Simulation summary

## rhombohedral Ba4Pd3ZnP4 (R3, rhombohedral)
DFT-r2SCAN results
theoretical density: 6.04 g/cm3
atomization energy per atom: 3.99 eV/atom
D(EF): 0.712 per eV per atom

## SrCaIr4 (F-43m)
DFT-r2SCAN results
theoretical density: 13.49 g/cm3
atomization energy per atom: 5.80 eV/atom
D(EF): 0.61 per eV per atom

## rhombohedral KNa(OCN)2 (R3m, rhombohedral)
DFT-r2SCAN results
theoretical density: 1.83 g/cm3
atomization energy per atom: 5.09 eV/atom

## orthorhombic Cs3VO4 (cesium orthovanadate) (Imm2, orthorhombic)
r²SCAN+rVV10 results
theoretical density: 4.62 g/cm3
energy above the lowest-energy combination of other phases: 38 meV/atom
atomization energy per atom: 4.71 eV/atom

## hexagonal ThOs3Al2 (P6/mmm, hexagonal)
DFT-r2SCAN results
theoretical density: 13.57 g/cm3
energy above the lowest-energy combination of other phases: 105 meV/atom
atomization energy per atom: 6.59 eV/atom
D(EF): 0.93 per eV per atom

## tetragonal Ca4GeSeS4 (I4, tetragonal)
DFT-r2SCAN results
theoretical density: 3.14 g/cm3
energy above the lowest-energy combination of other phases: 60 meV/atom
atomization energy per atom: 4.61 eV/atom

## monoclinic NaLi3Zn2I8 (P2_1/m, monoclinic)
r²SCAN+rVV10 results
theoretical density: 4.36 g/cm3
energy above the lowest-energy combination of other phases: 4 meV/atom
atomization energy per atom: 2.58 eV/atom

## monoclinic Cs2GeSe4 (C2/m, monoclinic)
r²SCAN+rVV10 results
theoretical density: 4.36 g/cm3
energy above the lowest-energy combination of other phases: -19 meV/atom
atomization energy per atom: 3.29 eV/atom
experiment: Cs2GeSe4 (monoclinic): density 4.34 g/cm³ (single crystal, calculated from X-ray cell)

## tetragonal Ca2Pd4As3 (I-4m2, tetragonal)
DFT-r2SCAN results
theoretical density: 6.83 g/cm3
energy above the lowest-energy combination of other phases: 9 meV/atom
atomization energy per atom: 4.10 eV/atom
D(EF): 0.37 per eV per atom

## rhombohedral PbInSeBr (R3m, rhombohedral)
r²SCAN+rVV10 results
theoretical density: 6.31 g/cm3
energy above the lowest-energy combination of other phases: 68 meV/atom
atomization energy per atom: 3.14 eV/atom

## Mg5CdAs (P4/mmm)
r²SCAN+rVV10 results
theoretical density: 3.38 g/cm3
energy above the lowest-energy combination of other phases: 139 meV/atom
atomization energy per atom: 2.10 eV/atom
D(EF): 0.36 per eV per atom

## monoclinic Hg2SO3F2 (P2_1/m, monoclinic)
r²SCAN+D4 results
theoretical density: 5.63 g/cm3

## orthorhombic Sm2B3C2 (Cmmm, orthorhombic)
DFT-r2SCAN results
theoretical density: 6.59 g/cm3
energy above the lowest-energy combination of other phases: 6 meV/atom
D(EF): 0.31 per eV per atom

## tetragonal CaPb3Cl4F4 (P4mm, tetragonal)
DFT-r2SCAN results
theoretical density: 6.20 g/cm3
energy above the lowest-energy combination of other phases: 30 meV/atom
atomization energy per atom: 4.00 eV/atom

## monoclinic BaTeO3 (barium tellurite) (P2_1/m, monoclinic)
DFT-r2SCAN results
theoretical density: 5.54 g/cm3
energy above the lowest-energy combination of other phases: -27 meV/atom
atomization energy per atom: 4.66 eV/atom

## CdSnO3 (Pnma)
DFT-r2SCAN results
theoretical density: 7.65 g/cm3
energy above the lowest-energy combination of other phases: 9 meV/atom
atomization energy per atom: 4.21 eV/atom
experiment: density 7.615 g/cm³ (perovskite type, X-ray cell volume)

## orthorhombic MgCdS2 (Pna2_1, orthorhombic)
DFT-r2SCAN results
theoretical density: 3.48 g/cm3
energy above the lowest-energy combination of other phases: 11 meV/atom
atomization energy per atom: 3.40 eV/atom

## tetragonal BeGa2O4 (I-42d, tetragonal)
DFT-r2SCAN results
theoretical density: 5.02 g/cm3
energy above the lowest-energy combination of other phases: 43 meV/atom
atomization energy per atom: 5.28 eV/atom

## ilmenite potassium metaantimonate
DFT-r2SCAN results
theoretical density: 4.51 g/cm3
energy above the lowest-energy combination of other phases: 6 meV/atom
atomization energy per atom: 4.16 eV/atom

## Cs2TiCl6 (Fm-3m)
r²SCAN+rVV10 results
theoretical density: 3.34 g/cm3
atomization energy per atom: 3.83 eV/atom
experiment: density 3.28 g/cm³ (298 K)

## trigonal SnTe2 (tin ditelluride) (P-3m1, trigonal)
DFT-PBEsol results
theoretical density: 6.87 g/cm3
D(EF): 0.53 per eV per atom

## tetragonal Tm4RhHg2Zn (I4/mmm, tetragonal)
DFT-r2SCAN results
theoretical density: 11.72 g/cm3
energy above the lowest-energy combination of other phases: 41 meV/atom
D(EF): 0.54 per eV per atom

## monoclinic Ag3AuS2 (C2/m, monoclinic)
r²SCAN+rVV10 results
theoretical density: 7.41 g/cm3
atomization energy per atom: 3.31 eV/atom
experiment: Ag3AuS2 (uytenbogaardtite, R-3c): density 8.3 g/cm³

## LaFe2P2 (I4/mmm)
DFT-PBEsol results
theoretical density: 6.79 g/cm3
D(EF): 0.76 per eV per atom

## tetragonal NaInTe2 (I-42d, tetragonal)
DFT-r2SCAN results
theoretical density: 4.25 g/cm3
energy above the lowest-energy combination of other phases: -15 meV/atom
atomization energy per atom: 2.76 eV/atom

## orthorhombic Li3NbO4 (lithium orthoniobate) (Pmn2_1, orthorhombic)
DFT-r2SCAN results
theoretical density: 3.31 g/cm3
energy above the lowest-energy combination of other phases: 21 meV/atom
atomization energy per atom: 5.42 eV/atom

## tetragonal SnBiPo (P4/nmm, tetragonal)
DFT-r2SCAN results
theoretical density: 8.71 g/cm3
energy above the lowest-energy combination of other phases: 73 meV/atom
atomization energy per atom: 2.60 eV/atom
D(EF): 0.40 per eV per atom

## TlReO4 (I41/a)
DFT-r2SCAN results
theoretical density: 6.90 g/cm3
energy above the lowest-energy combination of other phases: -171 meV/atom
atomization energy per atom: 5.16 eV/atom
experiment: TlReO4 (phase not stated): density 6.89 g/cm³

## Bi4SnTe7 (P-3m1)
r²SCAN+rVV10 results
theoretical density: 7.42 g/cm3
energy above the lowest-energy combination of other phases: 1 meV/atom
atomization energy per atom: 2.87 eV/atom

## trigonal K2Lu3Zn6Ge4 (P-3m1, trigonal)
DFT-PBEsol results
theoretical density: 6.59 g/cm3
D(EF): 0.35 per eV per atom

## trigonal Cs2TlI3 (P-3m1, trigonal)
DFT-r2SCAN results
theoretical density: 5.20 g/cm3
atomization energy per atom: 2.61 eV/atom

## orthorhombic LiMg4In (Amm2, orthorhombic)
DFT-r2SCAN results
theoretical density: 2.80 g/cm3
energy above the lowest-energy combination of other phases: 40 meV/atom
atomization energy per atom: 1.91 eV/atom
D(EF): 0.33 per eV per atom